Formula & System & Functional & Remark & Trap-limited defect diffusivity at 100 °C as log10(D in cm²/s), EF at the CBM, trapping in charge state 0 & Trap-limited defect diffusivity at 200 °C as log10(D in cm²/s), EF at the CBM, trapping in charge state 0 & Trap-limited defect diffusivity at 300 °C as log10(D in cm²/s), EF at the CBM, trapping in charge state 0 & Trap-limited defect diffusivity at 400 °C as log10(D in cm²/s), EF at the CBM, trapping in charge state 0 \\
\hline
low-density a-InGaZnO4 containing one V_O, ρ = 4.75 g cm⁻³ & sample-averaged & HSE06 (relaxed in HSE06) + transition-state theory with r2SCAN prefactors & a learned potential made the glass; not checked against measurements & -28.9 & -23.0 & -19.1 & -16.4 \\